Calculated properties

## 2H-AlN, Mg_Al–Vac_Al center, charge -1, spin 3/2, about Cs symmetry, nucleus: Al with 4 N at 1.83 to 1.90 Å, 3.88 Å from the atom with the most spin, mean of 2 alike
PBEsol on HSE06 geometries results
²⁷Al nuclear quadrupole coupling constant (NQCC): -6.49 MHz
N↑ − N↓ in the atom's Voronoi cell: 0.004 electrons

## α-Al2O3 (R-3c), interstitial Mo, charge +1, spin 1/2, about Ci symmetry, nucleus: Al with 6 O at 1.84 to 1.98 Å, 3.69 Å from the atom with the most spin, mean of 2 alike
r2SCAN on HSE06 geometries results
remark: the sign means little, as η is near 1
²⁷Al nuclear quadrupole coupling constant (NQCC): 2.76 MHz